Computed values

revTPSS predicts that NbTaC₂ (space group P6̄) has a density of states within about 0.4 eV of the Fermi energy of 0.526 states/eV per atom.
LDA gives AlMg (space group Imma) a density of states within about 0.4 eV of the Fermi energy of 0.422 states/eV per atom.